First-principles data

- GdHAt2 (space group #194): r2SCAN+rVV10 shortest Gd–H bond length 2.36 Å, shortest Gd–At bond length 3.24 Å
- Ba2Pd2Sn (space group C2/c): r2SCAN shortest Pd–Sn bond length 2.78 Å, shortest Ba–Pd bond length 3.27 Å
- HfFeGa5 (space group #123): r2SCAN shortest Fe–Ga bond length 2.43 Å, nearest-neighbour Ga–Ga distance 2.62 Å, shortest Hf–Ga bond length 2.88 Å
- CsAgTeF6 (space group #1): r2SCAN shortest Te–F bond length 1.91 Å, shortest Ag–F bond length 2.15 Å, shortest Cs–F bond length 2.89 Å
- Sc6Sb3As2Se (space group #12): r2SCAN shortest Sc–As bond length 2.74 Å, shortest Sc–Se bond length 2.81 Å, shortest Sc–Sb bond length 2.87 Å
- Rb2Sr2NpS6 (space group #12): r2SCAN+rVV10 shortest Np–S bond length 2.56 Å, shortest Sr–S bond length 2.96 Å, shortest Rb–S bond length 3.30 Å
- NaPu5Br12 (space group C2/m): r2SCAN+rVV10 shortest Pu–Br bond length 2.96 Å, shortest Na–Br bond length 2.98 Å
- KPbPu2Cl8 (space group #10): r2SCAN+U shortest Pu–Cl bond length 2.78 Å, shortest Pb–Cl bond length 2.87 Å, shortest K–Cl bond length 3.06 Å